A sheet of PtSe2 (on the lattice of HfSe2) was studied in HSE06@PBE, where its calculated band gap equals 1.87 eV.